At the PBE0-D3(BJ)//ωB97X-D3(BJ) level, the gas-phase protolysis MoOCl4 + (CH3)2NNH2 → MoO(CH3N(CH3)NH)Cl3 + HCl (remark: the same calculation in ωB97M-V missed its lab check on transition metals' reaction enthalpies) shows a reaction enthalpy at 298 K of -64.9 kJ/mol. According to PBEsol, a 5-atom Ta cluster on TiN(111), with a full layer of O in the places of the next N (lowest form found, unreacted with the surface) (remark: the same calculation in r2SCAN+rVV10 missed its lab check; a larger cell may hold a lower, longer shape; rests on an intact structure that is metastable against reacting with the surface; a cluster reacted with the surface in this method; an idealized termination; the flat form isn't level) has a binding energy per atom against isolated adatoms (positive if bound) of -0.12 eV, an energy per atom relative to the bulk metal of 2.27 eV, a binding energy per atom against free atoms (positive if bound) of 6.66 eV and an energy to split into adsorbed clusters of 3 and 2 atoms of 3.48 eV. According to vdW-DF2, PhSH adsorbed on Mo(110), with half a layer of O in threefold hollows (2×1) (adsorbed without dissociation, 0.89/nm²) has a shortest bond from adsorbate S to surface Mo of 2.84 Å. According to transition-state theory on HSE06-D3(BJ)//r2SCAN+rVV10, the reaction C4H12NSi* + H2O → C4H13NOSi + H* at a full inhibitor layer of bis(dimethylamino)dimethylsilane (bound by SiMe2(NMe2)2 + H* → SiC4H12N* + C2H7N; 1.8 per nm²) on amorphous Al$_2$O$_3$ film surface with an areal OH density of 7.2/nm² (supercell area 1.11 nm², p$_{gas}$ = 10 Pa) (remark: r2SCAN+rVV10 missed its lab check on layers' densities and losses; a higher saddle may lie on the way; one patch of a glass that a learned potential made; the slab has a lower form; with estimated vibrations) has a log10 of the net rate per site in s⁻¹, ignoring competing reactions (150 °C) of -14.7, a log10 of the net rate per site in s⁻¹, ignoring competing reactions (250 °C) of -11.8, a log10 of the net rate per site in s⁻¹, ignoring competing reactions (350 °C) of -9.8 and a log10 of the net rate per site in s⁻¹, ignoring competing reactions (450 °C) of -8.4. At the r2SCAN level, Ag$_{\mathrm{i}}$ migration in dititanium nitride (P4$_2$/mnm, #136) shows a magnetic moment of Ag (in the lowest state) of 0.0 μB, a relaxation volume (in the lowest state) of 15.5 Å³, a shortest Ag-Ti distance (in the lowest state) of 2.36 Å and a shortest Ag-N distance (in the lowest state) of 2.65 Å. At the r2SCAN-D4//ωB97X-D3(BJ) level, gaseous CoCl(CO)2⁺ (quartet, cation of: dicarbonylchlorocobalt) shows an electronic energy of the doublet relative to the quartet of 0.09 eV. At the RPBE level, migration of the Co vacancy in alpha-cobalt (path: a nearest-neighbour hop in the basal plane) (remark: this method missed its lab check) shows a lowest principal value of the saddle's elastic dipole less the ground state's orientation average (positive if it expands the crystal) of -1.6 eV, a middle principal value of the saddle's elastic dipole less the ground state's orientation average (positive if it expands the crystal) of 2.0 eV and a highest principal value of the saddle's elastic dipole less the ground state's orientation average (positive if it expands the crystal) of 5.6 eV. According to r2SCAN, Y on Si's site in zinc-blende GeSi (F-43m) has a unpaired electrons (charge +1) of 0.0, a unpaired electrons (charge 0) of 1, a unpaired electrons (charge -1) of 0.0 and a local moment on the Y atom (charge 0, in its PAW sphere) of 0.08 μB. At the ωB97X-D3(BJ) level, gaseous Mg(NMe2)2⁺ (doublet, cation of: bis(dimethylamido)magnesium) shows a zero-point energy of 4.409 eV. At the a collision-limit estimate on PBE0-D3(BJ) level, the gas-phase reaction Be(NMe2)2 → Be(NMe2) + NMe2 (remark: not checked against measurements) shows a log10 of an upper bound on the high-pressure rate constant in s⁻¹ (200 °C) of -24.9, a log10 of an upper bound on the high-pressure rate constant in s⁻¹ (300 °C) of -17.1 and a log10 of an upper bound on the high-pressure rate constant in s⁻¹ (400 °C) of -11.6. According to r2SCAN+rVV10//rev-vdW-DF2, cyclo[C(CH$_2$CH$_3$)(O)CHCHCHCHCH]* + O* → cyclo[C(CH$_2$CH$_3$)(O)CHCCHCHCH]* + OH* on Ru(0001) (remark: not checked against measurements) has a reaction energy (each species adsorbed separately) of 1.10 eV. According to HSE06 ΔSCF, a Ga atom (bonded to 4 O at 1.78 to 1.88 Å; 2.3 Å into the amorphous InGaZnO4 from the interface) in a stack of SiO$_2$ on InGaZnO$_4$ (both amorphous, model 2) (remark: atoms' shifts narrowly missed their lab check; one small model of the interface) has a core-level Ga 2p binding-energy shift (relative to the mean line inside the amorphous InGaZnO4) of -0.07 eV.